First-principles data

crystal	space group	case	theory	remark	result
monoclinic HfO2	P2_1/c	Lu(Hf)–In(Hf) center, charge -1, spin 1/2, about C1 symmetry, nucleus: In with 7 O at 2.11 to 2.38 Å, part of the defect, 2.28 Å from the atom with the most spin	HSE06	this charge is never the stable one	NQCC of ¹¹⁵In 108 MHz; η_EFG 0.70; N↑ − N↓ in the atom's Voronoi cell -0.004 electrons; integrated s spin density inside the atomic PAW sphere -0.002 electrons; N_p↑ − N_p↓ in the atom's PAW sphere -0.004 electrons
polar orthorhombic (Pca21) HfO2 with Y on 12.5% of the cation sites and compensating vacancies on 3.12% of the O sites	-	clamped to the polar phase's (001) plane at +2% biaxial strain, in its own lowest orientation, one quasi-random Hf28Y4O62 cell	PBEsol	not checked against measurements	ΔE relative to the polar Pca2_1 film -15.7 meV per formula unit
amorphous Ga2O3	-	Ga atom (neighbours O at 1.85, 1.92, 1.92, 1.97 and 2.22 Å; nearest metal Ga at 2.95 Å; 3.56 Å from the defect) at an O vacancy (charge +2; the missing O was bonded to 3 Ga; nearest metals Ga at 1.6 Å, Ga at 2.1 Å, Ga at 2.2 Å, Ga at 3.1 Å and Ga at 3.3 Å)	HSE06 on r2SCAN geometries	such values missed their lab check; a learned potential made the glass; includes a lasting rearrangement of the glass	nuclear quadrupole coupling constant C_Q of ⁷¹Ga 27.6 MHz; quadrupolar asymmetry 0.10
reaction Ru(tmm)(CO)3* → Ru(CO)3* + tmm* on Ru(10-15) precovered with 2.4 tmm per nm²	-	1.69 nm² cell, tmm: trimethylenemethane	harmonic transition-state theory on RPBE//rev-vdW-DF2	the barrier may be far too high, as the path may not begin at the reactant's lowest pose; may be too fast, as any rise to the separated fragments isn't counted	log10(reaction probability per collision from the gas) at 300 °C, site blocking by the layer ignored -19.2
fluorinated α-Al2O3(0001), with 15.3 bridging F per nm², then modified (O replaced by 2 F: 1.5 per nm²)	-	recoil ejection of AlF2 from the surface, surface-normal impulse toward the vacuum on all of AlF2, linked to the slab by 3 Al–F bonds, its Al located 1.10 Å below the uppermost atom, 1.37 nm² cell at 0 K	r2SCAN molecular dynamics	not checked against measurements; the fragment may still share charge with the slab where its flight was stopped; the threshold for a recoil of one of its atoms alone could be quite different	recoil ejection threshold 11.2 eV; recoil-threshold to frozen-atom-removal energy ratio 1.30
clean Ir(111)	-	C atom (in C7H9; bonded to 3 C, and to Ir of the surface) of the adsorbed product of the step Ru(EtCp)2 → Ru(EtCp)* + EtCp*, areal coverage of 0.98 per square nanometer	r2SCAN on r2SCAN+rVV10 geometries	the product may have lower forms	ground-state partial charge on C from Bader analysis -0.09 e; final-state Bader charge of C, including the core-hole charge -1.09 e; Bader electrons gained by the adsorbate upon core-hole creation (overestimates the charge transfer) 0.94
an O vacancy near the interface of GeO2 on Ge(111)	-	1.4 Å into the amorphous GeO2 from interface 1, at a site bonded to 2 Ge	HSE06	one site in one model; this method missed its lab check	A_iso(73Ge) of the atom with the highest spin population, q = +1 -620.2 MHz
elementary step SiH2F* → SiH2* + F* at the Co/Si-terminated (110) surface of CoSi2	-	-	harmonic transition-state theory on RPBE//rev-vdW-DF2	-	log10 k_fwd (s⁻¹) at 200 °C 3.3; log10 k_fwd (s⁻¹) at 300 °C 5.0; log10 k_fwd (s⁻¹) at 400 °C 6.2; base-10 logarithm of the per-site reverse rate constant in s⁻¹ at 300 °C and unit coverages 7.1
adsorbate-free GaP(110)	-	etch step *Ga + *PH2 + HCl(g) → *Ga-Cl + PH3(g) (HCl turning PH2 into PH3; once the site has reacted with 2 HCl), surface unit cell of 1.25 nm²	transition-state theory on ωB97M-V//r2SCAN+rVV10	not checked against measurements; a lower path may exist; the products lie above the transition state; the saddle may be that of another motion; this method's largest rise lies between other states	log10 of the pseudo-first-order rate constant in s⁻¹ per free site, from the gas at 1 Torr and 25 °C -4.8; log10 of the pseudo-first-order rate constant in s⁻¹ per free site, from the gas at 1 Torr and 250 °C -1.5; log10 of the pseudo-first-order rate constant in s⁻¹ per free site, from the gas at 1 Torr and 600 °C 0.4
a-SiO2 with 4.1 F atoms/nm²	-	etch step (*O)3SiF + CHF3(g) → (*O)2SiF2 + *OCHF2 (CHF3 breaking the Si-O back bond), cleavage of the 1.64 Å bond of the Si initially coordinated by F at 1.56 Å and O at 1.61, 1.62 and 1.64 Å, cell area 1.45 nm²	transition-state theory on rev-vdW-DF2//r2SCAN+rVV10	r2SCAN+rVV10 missed its lab check on barriers; a lower path may exist; one patch of a glass that a learned potential made; one site of one small amorphous model; the surface is metastable, as it has a lower form	common logarithm of the rate in s⁻¹ per empty site for crossing the barrier from the gas at 1 Torr and 25 °C -38.7; common logarithm of the rate in s⁻¹ per empty site for crossing the barrier from the gas at 1 Torr and 250 °C -21.2; common logarithm of the rate in s⁻¹ per empty site for crossing the barrier from the gas at 1 Torr and 600 °C -11.7; log10 of the elementary-step rate constant in s⁻¹ from the adsorbed state at T = 25 °C -33.2; log10 of the elementary-step rate constant in s⁻¹ from the adsorbed state at T = 250 °C -13.8; log10 of the elementary-step rate constant in s⁻¹ from the adsorbed state at T = 600 °C -3.4
transfer of one chlorine atom from AlCl3* to the surface, leaving AlCl2*, on Al/Co-terminated CoAl(110) with Co preadsorbed at an areal density of 17.6 nm⁻²	-	0.91 nm² surface supercell	harmonic transition-state theory on RPBE//rev-vdW-DF2	may include the slab's own magnetism; no saddle was found on the path; may be too fast, as any rise to the separated fragments isn't counted; further bonds break past the saddle	log10 γ at 300 °C, γ = reaction probability per gas-surface collision 0.0
bare θ-TaN(0001), ending in Ta	-	ordered monolayer of the phosphonic acid C8H19O3P (R-PO(OH)2 → RPO3H* + ½ H2, R = octyl), 1-molecule cell, 4.48 molecules/nm²	optB88-vdW on rev-vdW-DF2 geometries	not checked against measurements; noisy by about 0.05 eV	substrate work function before coating 5.27 eV
Ti-substituted Pca2₁ HfO2, 6.25% of cation sites	-	(111) film with ε_xx = ε_yy = -2% in the film plane, one Hf30Ti2O64 SQS supercell, homogeneous reversal via space group Pbcm, O atoms traversing the cation planes	r²SCAN	the same calculation in r2SCAN+rVV10 missed its lab check; real films switch at far lower fields	E_c,int from the path's maximum slope, forward direction 17.7 MV/cm; intrinsic switching field from the maximum slope of the energy path, backward 17.1 MV/cm
Sn–O bond cleavage in Sn(OH)F2-OSn(OH)3 (a cluster model of SnO2) by HF together with H3O⁺ in aqueous solution	-	via initial addition of the incoming ligand to the metal, 1 M etchant as a preformed complex, 3 added explicit waters	LC-ωPBE-D3(BJ)/SMD//B3LYP-D4	this method missed its lab check; the vibrations don't confirm a saddle; includes the metal's uptake of water; the metal may hold too few waters; forms with a further bridge, which can be much lower, were left out	ΔG‡(TS1) vs. separated reactants (Sn–F formation + H transfer, 25 °C) -107.0 kJ mol⁻¹
pseudomorphic Al0.25Ga0.75As on GaAs(001)	-	Al atom (bonded to 1 Ga at 2.39 Å and 3 As at 2.46 to 2.47 Å; bonded to the added Ga; 3.5 Å into the Al0.25Ga0.75As from the interface) at Ga on As's site (charge -2; 5.0 Å into the Al0.25Ga0.75As from the interface) in a stack	PBEsol ΔSCF on HSE06 geometries	atoms' shifts narrowly missed their lab check; one small model of the interface; the alloy is an ordered stand-in; the frozen core made Al's shifts 12% off in test molecules	Al 2p binding energy shift with respect to the same atom without the defect -1.13 eV; Al 2p chemical shift due to initial-state effects, relative to the same atom in the defect-free system -1.09 eV; final-state relaxation contribution to the Al 2p BE shift vs. the same atom with no defect -0.04 eV
β-Si3N4(0001) with 6.0 NH2 and 6.0 NH per nm²	-	band of the antisymmetric N-H stretch of hydrogen-bonded NH2 bonded to Si (one mode per cell) at the reacting site after the step N-H* + Ru(EtCp)(dmpd) → N-Ru(EtCp)* + Hdmpd (dmpd = 2,4-dimethylpentadienyl), 1.5 nm² cell	r2SCAN+rVV10	such values missed their lab check in r2SCAN+rVV10; the product may have lower forms	harmonic frequency ω 3561 cm⁻¹; harmonic wavenumber ν̃ of the deuterated analogue (D instead of H) 2620 cm⁻¹